Simulation summary

Within hybrid DFT (HSE06), the (101) surface of Zr4PdAg [P4/mmm] (12.6 Å film) is found to have a density of states within about 0.2 eV of the Fermi energy of 0.628 states/eV per atom. Within DFT (PBEsol), Zn2SnSe2S2 [P2] is found to have a direction-averaged hole mass mh (harmonic mean) of 0.281 mₑ, a 50th-percentile optical transition energy of 4.817 eV and a mixing enthalpy with respect to P-42m Zn2SnSe4 and P-42m Zn2SnS4 of 4.897 meV atom⁻¹. A Fe dopant on a Bi site in trirutile-type MgBi2O6 (1/8 substitution) was studied in vdW-DF2, where its total magnetization of the cell equals 3.072 Bohr magnetons and its highest spin moment of any atom equals 2.133 Bohr magnetons. Within hybrid DFT (HSE06), O substituting for F in SrCrF4 [I4/mcm] (1 in 16) is found to have a lattice parameter a of 5.666 Å, a c-axis length of 10.89 Å, an average nearest-neighbor distance at the doped site of 1.851 Å and a relative change in mean atomic volume of -2.040 %. Within GAM, Al8 Ta1 Ti2 W1 [Pm, #6] is found to have an atomic volume of 15.3 Å3/atom. Within r2SCAN+D3(BJ), a Bi dopant on a Te site (site 4 of 5) in ordered PtS0.4Se0.6Te [P3m1, #156] (1/15 substitution) is found to have a density of states within about 0.4 eV of the Fermi energy of 0.292 states/eV per atom. Within HSE06+D3(BJ), a sheet of AsP [P2/m] (2 layers) (remark: doubtful: this k-mesh is coarse for a metal) is found to have an E_vac − E_CBM of 4.08 eV. A Zn dopant on a Mn site in Mn1 Ru1 Sn1 Ti1 [F-43m, #216] (1/8 substitution) was studied in AM05, where its density of states within about 0.4 eV of the Fermi energy equals 0.731 states/eV per atom, its spin polarization near the Fermi level equals -38.51 %, its total magnetization of the cell equals 4.945 Bohr magnetons and its highest spin moment of any atom equals 2.752 Bohr magnetons.